First-principles data

With HSE, we obtain for the neutral fluorine vacancy (site 2 of 3) in AgF5Fr (C2/m) (pure-element reservoirs, 28-atom supercell) (remark: doubtful: it includes the strain energy of another functional's geometry) a ΔE_f of 0.99 eV.
Calculations on the neutral copper vacancy (site 1 of 2) in Br3Cu2HgI (P1) (pure-element reservoirs, 35-atom supercell) with PET-MAD-S 1.6 (machine-learned potential) yield a ΔE_f of -0.18 eV.
Calculations on a neutral native boron interstitial in BCU (Cmcm) (pure-element reservoirs, 24-atom supercell) with GGA-PBEsol yield a ΔE_f of 1.36 eV.
Calculations on the neutral tellurium vacancy (site 4 of 7) in CdTe7Zn6 (R3m) (pure-element reservoirs, 42-atom supercell) with BLYP+D3 (remark: doubtful: it includes the strain energy of another functional's geometry) yield a ΔE_f of 3.05 eV.
With HSE, we obtain for a neutral Sn interstitial in Co5Ga3Sn2 (P21/m) (40-atom cell, from the pure elements) (remark: doubtful: it includes the strain energy of another functional's geometry) a ΔE_f of 1.26 eV.
Calculations on the neutral nitrogen vacancy in C4Hf5N2Ta (P-3m1) (pure-element reservoirs, 36-atom supercell) with r²SCAN (remark: doubtful) yield a ΔE_f of 3.32 eV.
With PET-OMat-S+D3(BJ) (machine-learned potential), we obtain for the neutral iodine vacancy (site 2 of 2) in beta-BiI (bismuth-rich, 24 atoms/cell) a ΔE_f of 1.05 eV.
Calculations on a neutral Cu vacancy in Ag7Cu (I4/mmm) (32-atom cell, Ag-rich) with DFT-LDA (remark: doubtful: it includes the strain energy of another functional's geometry) yield a ΔE_f of 1.20 eV.
With mBEEF, we obtain for a neutral gallium-on-indium antisite in GaInTe3 (P1) (pure-element reservoirs, 30-atom supercell) (remark: doubtful: it includes the strain energy of another functional's geometry) a ΔE_f of 0.08 eV.
Calculations on the neutral tantalum vacancy (site 2 of 2) in C3NbTaV (P3m1) (pure-element reservoirs, 48-atom supercell) with r2SCAN+rVV10+SOC yield a ΔE_f of 4.09 eV.
With MACE-MPA-0 (machine-learned potential), we obtain for the neutral mercury vacancy (site 4 of 4) in ordered Hg0.875Zn0.125Te (Amm2) (pure-element reservoirs, 32-atom supercell) a ΔE_f of 0.53 eV.
With HSE, we obtain for neutral carbon at an interstitial site in SbSe3Te4Y8 (R-3m) (pure-element reservoirs, 32-atom supercell) (remark: doubtful: it includes the strain energy of another functional's geometry) a ΔE_f of 1.84 eV.
Calculations on the neutral palladium vacancy (next to 12 Pd) in AlPd7 (Fm-3m) (aluminum-rich, 32 atoms/cell) with mBEEF (remark: doubtful: it includes the strain energy of another functional's geometry) yield a ΔE_f of 0.90 eV.
With r²SCAN, we obtain for a neutral zinc-on-silicon antisite in N4SiSnZn2 (I-4) (pure-element reservoirs, 40-atom supercell) a ΔE_f of 6.35 eV.
Calculations on a neutral Al vacancy (4-fold site) in SrMgAl3 (I-4m2) (45-atom cell, from the pure elements) with MACE-MPA-0 (machine-learned potential) yield a ΔE_f of 1.70 eV.
With WC, we obtain for neutral hydrogen at an interstitial site in NSc2TiZn (P4/mmm) (pure-element reservoirs, 30-atom supercell) (remark: doubtful: it includes the strain energy of another functional's geometry) a ΔE_f of -0.74 eV.
With GGA-PBEsol, we obtain for a neutral native antimony interstitial in LaO6PtSb (P312) (pure-element reservoirs, 54-atom supercell) a ΔE_f of 2.50 eV.
With r2SCAN+SOC, we obtain for the neutral zirconium vacancy in Ag3Sc4Zr (P4/mmm) (pure-element reservoirs, 32-atom supercell) (remark: doubtful: it includes the strain energy of another functional's geometry) a ΔE_f of 2.73 eV.
With MACE-MPA-0 (machine-learned potential), we obtain for a neutral Au vacancy (site 1 of 3) in LaAu6 (C2/c) (28-atom cell, Au-rich) a ΔE_f of 0.61 eV.
With r²SCAN, we obtain for the neutral aluminum vacancy (next to 4 Sb) in ordered AlAs0.2Sb0.8 (I-4) (pure-element reservoirs, 40-atom supercell) (remark: doubtful) a ΔE_f of 3.14 eV.
With DFT-LDA, we obtain for neutral copper at an interstitial site in ordered HfSe1.5Te0.5 (Cm) (pure-element reservoirs, 36-atom supercell) (remark: doubtful: it includes the strain energy of another functional's geometry) a ΔE_f of 0.78 eV.
Calculations on a neutral Sb-on-In antisite (site 5 of 6) in In6P4AsSb (P3m1) (36-atom cell, from the pure elements) with GGA-PBEsol yield a ΔE_f of 1.75 eV.
Calculations on the neutral sulfur vacancy in Ag2RaS4Sn (I222) (pure-element reservoirs, 32-atom supercell) with r²SCAN yield a ΔE_f of 1.77 eV.
With HSE, we obtain for a neutral platinum-on-niobium antisite in NbPtRu2 (P4/mmm) (pure-element reservoirs, 32-atom supercell) (remark: doubtful: it includes the strain energy of another functional's geometry) a ΔE_f of 3.30 eV.